{"compound": "MgTaF7", "space_group": "Imma", "system": "(001) surface", "method": "r2SCAN+rVV10", "ionization potential (IP) [eV]": 10.01}
{"compound": "cubic hafnium pyroarsenate(100)", "space_group": "Pa-3", "method": "r²SCAN", "ionization potential (IP) [eV]": 8.49}
{"compound": "rhombohedral lithium mercury tin fluoride (Li2HgSn2F12)", "space_group": "R-3", "system": "(01-12) facet", "method": "r2SCAN+rVV10", "ionization potential (IP) [eV]": 9.48}
{"compound": "Ca6Sn2O", "space_group": "Fm-3m", "system": "(110) surface", "method": "r²SCAN", "ionization potential (IP) [eV]": 2.06}
{"compound": "orthorhombic ZnInAsSe3(100)", "space_group": "Pmn21", "method": "r2SCAN+rVV10", "ionization potential (IP) [eV]": 5.45}
{"compound": "tetragonal bismuth zinc oxide (Bi2ZnO4)", "space_group": "P4/ncc", "system": "(001) facet", "method": "r²SCAN", "ionization potential (IP) [eV]": 5.02}
{"compound": "orthorhombic Li3Ag2AuGa4Al2O12(001)", "space_group": "Cmcm", "method": "r²SCAN", "ionization potential (IP) [eV]": 2.74}
{"compound": "monoclinic rubidium vanadium selenide (Rb2VSe3)", "space_group": "C2/m", "system": "(11-1) facet", "method": "r2SCAN+rVV10", "ionization potential (IP) [eV]": 3.75}
{"compound": "PbSi2O5", "space_group": "Pnma", "system": "(100) surface", "method": "r²SCAN", "ionization potential (IP) [eV]": 6.02}
{"compound": "rhombohedral actinium oxyfluoride(0001)", "space_group": "R-3m", "method": "r²SCAN", "ionization potential (IP) [eV]": 5.44}
{"compound": "tetragonal calcium dioxide(112)", "space_group": "I4/mcm", "method": "r2SCAN+rVV10", "ionization potential (IP) [eV]": 3.76}
{"compound": "trigonal magnesium ditantalate(0001)", "space_group": "P-31m", "method": "r²SCAN", "ionization potential (IP) [eV]": 7.35}
{"compound": "rhombohedral barium nickel oxide (BaNi3O7)", "space_group": "R-3", "system": "(0001) facet, ISPIN = 1", "method": "r2SCAN+U", "ionization potential (IP) [eV]": 3.57}
{"compound": "monoclinic magnesium cadmium arsenide (MgCdAs4)", "space_group": "P21/c", "system": "(110) facet", "method": "r²SCAN", "ionization potential (IP) [eV]": 4.44}
{"compound": "AgCuI2", "space_group": "I-42d", "system": "(102) surface", "method": "r2SCAN+rVV10", "ionization potential (IP) [eV]": 5.42}
{"compound": "orthorhombic BiAsO3(010)", "space_group": "Pna21", "method": "r²SCAN", "ionization potential (IP) [eV]": 6.18}
{"compound": "tetragonal copper tungsten sulfide(001)", "space_group": "P-42m", "method": "r²SCAN", "ionization potential (IP) [eV]": 5.87}
{"compound": "monoclinic aluminum titanium oxide (Al4TiO8)", "space_group": "C2/m", "system": "(20-1) facet", "method": "r²SCAN", "ionization potential (IP) [eV]": 8.39}
{"compound": "trigonal lithium cadmium zinc telluride (LiCdZnTe3)", "space_group": "P-3m1", "system": "(10-12) facet", "method": "r2SCAN+rVV10", "ionization potential (IP) [eV]": 4.83}
{"compound": "orthorhombic AlSeI(010)", "space_group": "Pnma", "method": "r2SCAN+rVV10", "ionization potential (IP) [eV]": 5.85}
{"compound": "spinel Li2ZnMn3O8(100)", "method": "r²SCAN", "ionization potential (IP) [eV]": 5.50}
{"compound": "monoclinic nickel vanadium oxide (Ni6V2O9)", "space_group": "C2/m", "system": "(310) facet", "method": "r²SCAN", "ionization potential (IP) [eV]": 3.73}
{"compound": "tetragonal Ge2Si(001)", "space_group": "P-42m", "method": "r²SCAN", "ionization potential (IP) [eV]": 5.06}
{"compound": "monoclinic calcium vanadium oxide (CaV3O8)", "space_group": "C2/m", "system": "(11-2) facet", "method": "r²SCAN", "ionization potential (IP) [eV]": 6.31}
{"compound": "ZnAlSe2", "space_group": "P-3m1", "system": "(0001) surface", "method": "r2SCAN+rVV10", "ionization potential (IP) [eV]": 4.89}
{"compound": "iridarsenite (iridium diarsenide)", "system": "(100) facet", "method": "r²SCAN", "ionization potential (IP) [eV]": 5.29}
{"compound": "β-trizinc diphosphate(100)", "method": "r²SCAN", "ionization potential (IP) [eV]": 7.33}
{"compound": "trigonal lutetium yttrium nitride (Lu2YN3)", "space_group": "P-3m1", "system": "(10-12) facet", "method": "r²SCAN", "ionization potential (IP) [eV]": 3.26}
{"compound": "Er3O3SeCl", "space_group": "P4/nmm", "system": "(001) surface", "method": "r2SCAN+rVV10", "remark": "4f levels left out", "ionization potential (IP) [eV]": 6.11}
{"compound": "orthorhombic MgZnAlO2(BO3)", "space_group": "Pmc21", "system": "(100) facet", "method": "r²SCAN", "ionization potential (IP) [eV]": 6.26}
{"compound": "monoclinic zinc palladium oxide (Zn10PdO12)", "space_group": "C2/m", "system": "(001) facet", "method": "r²SCAN", "ionization potential (IP) [eV]": 5.58}
{"compound": "Al3IrTe6", "space_group": "P-31c", "system": "(21-31) surface", "method": "r2SCAN+rVV10", "ionization potential (IP) [eV]": 5.56}